First-principles data

monoclinic ZrO2 (space group P21/c), C on O's site, charge +3, spin 1/2, on the O site with 3 Zr at a mean 2.09 Å, about C1 symmetry, nucleus: Zr with 6 O at 2.06 to 2.21 Å and 1 C at 2.33 Å, 2.33 Å from the atom with the most spin / HSE06 (remark: the isotropic part is numerically unsure by about 3 MHz; the isotropic part lacks core polarization) / principal ⁹¹Zr hyperfine value (smallest in size) 5.83 MHz / principal ⁹¹Zr hyperfine value (middle in size) 14.9 MHz / principal ⁹¹Zr hyperfine value (largest in size) -24.6 MHz